Simulation summary

ωB97X-D3(BJ) predicts that the transition state of the gas-phase oxidative addition Ru(cymene) + H2S → RuH(cymene)(SH) (triplet path; cymene: p-cymene) has an imaginary frequency magnitude of 489 cm⁻¹, a Hirshfeld group charge Q of the atoms originating from the first reactant of -0.07 e and a spin density summed over the first reactant's atoms of 1.85.

ωB97X-D3(BJ) gives the transition state of the gas-phase silylation Hf(N(CH3)2)3Cp + SiH4 → Hf(N(CH3)2)2(SiH3)Cp + HN(CH3)2 (singlet path) an imaginary frequency magnitude of 63 cm⁻¹ and a Hirshfeld group charge Q of the atoms originating from the first reactant of 0.46 e.